We ran PBE on Cd1 Mn1 Se1 Te1 (space group #160) (ferromagnetic) and found that its formation energy is -0.35 eV/atom.

When Cl2 Cu1 F2 Sc1 (space group #99) is calculated with LDA, the formation energy is -2.39 eV/atom.

We ran PET-OMat-S (machine-learned potential) on N2 Ta1 Zr1 (space group #187) and found that its formation energy is -1.34 eV/atom.

When Cd1 Cu3 O4 (space group #156) is calculated with MACE-MPA-0 (machine-learned potential), the formation energy is -0.66 eV/atom.

We ran LDA on Cl1 P1 Zn2 (space group #156) and found that its formation energy is -0.49 eV/atom.

When Al2 Cu3 Pt3 (space group #166) is calculated with PET-OMat-S (machine-learned potential), the formation energy is -0.50 eV/atom.

When Ag2 Cu1 I1 S3 Te1 (space group #8) is calculated with PBE, the formation energy is -0.10 eV/atom.

We ran r2SCAN+rVV10 on CrTeO6 (space group P4/mbm) (remark: doubtful: it includes the strain energy of another functional's geometry) and found that its formation energy is -1.07 eV/atom.